Calculated properties

## BiGaZn (F-43m, #216)
GGA-PBEsol results
bulk modulus: 54 GPa

## Mg9Si5 (P63/m), Zn substituting for Si (site 2 of 3), 1 in 10
LDA results
density of states within about 0.4 eV of the Fermi level: 0.233 states/eV per atom

## CdHg3S3Se (Amm2)
r²SCAN results
volume: 27 Å³/atom

## GaCr2C MAX phase, Pb_Ga, with 12.5% lead
GGA-PBEsol results
remark: doubtful
net spin moment of the cell: 0.866 μB

## MoNb10 (C2/m, #12), (001) surface, 12.3 Å thin film
r²SCAN results
work function: 3.8 eV

## Sc4Mg5Ca (P4/mmm, #123), Sc_Mg⁰ (site 1 of 3), relative to the pure elements, supercell of 40 atoms
r²SCAN results
formation energy: 0.5 eV

## FeMoTi6 (I4/mmm, #139), W_Mo, 1 in every 4 substituted
r²SCAN results
substitution energy: 0.5 eV

## YGaF6 (Fm-3m), (001) surface, 12.2 Å film
GGA-PBEsol results
ionization energy: 8.5 eV

## Pt3NiNb8 (C2/m, #12)
MACE-MPA-0 (machine-learned potential) results
bulk modulus: 192 GPa

## InSbSe, Pb_Sb (site 2 of 2) in a sheet, 1 in every 12 substituted
HSE results
remark: doubtful
ionization energy: 5.3 eV

## Cu5P2 (Ibam, #72), (110) surface, 10.2 Å thin film
r²SCAN+D3(BJ)-ATM results
work function: 4.9 eV

## ε-TaN (P-62m, #189), Cr_Ta (6-fold site), with 5.56% chromium
r²SCAN results
lattice constant a: 5.194 Å
lattice constant c: 2.905 Å
change in volume per atom: -0.406 %

## InMg6Ba2 (C2/m, #12), (100) surface, 5.3 Å thin film
r²SCAN results
computed band gap: 0.0 eV

## ordered In0.25Ga0.75P0.25As0.75 (R3m, #160), Va_Ga⁰ (site 2 of 3), relative to the pure elements, supercell of 32 atoms
r²SCAN+rVV10 results
formation energy: 4.0 eV

## MoVTa2C2 (P3m1, #156), C_i⁰, 24-atom supercell
GGA-PBEsol results
density of states within about 0.4 eV of the Fermi level: 0.430 states/eV per atom

## PdPtTeSe3 (Pc, #7)
GGA-PBEsol results
lattice constant a: 7.428 Å
lattice constant b: 5.905 Å
lattice constant c: 6.032 Å
density: 8.361 g/cm³
mean distance to the nearest neighbour: 2.463 Å
β of the conventional cell: 90.57 °